DFT results

* CdKNaS2 in P2/c: LMBJ (remark: doubtful) hole mass (harmonic mean over directions) 3.917 m_e
* CdMg3SeTe3 in Amm2: mBEEF hole mass (harmonic mean over directions) 0.457 m_e
* Al3AsSb2 in P3m1: PBEsol hole mass (harmonic mean over directions) 0.182 m_e, shear modulus (Hill average) 31.10 GPa, Young's modulus (Hill average) 79.15 GPa, elastic constant C11 104.0 GPa, elastic constant C12 36.45 GPa
* AgBiF4 in P4/mmm: r2SCAN (remark: doubtful) hole mass (harmonic mean over directions) 5.565 m_e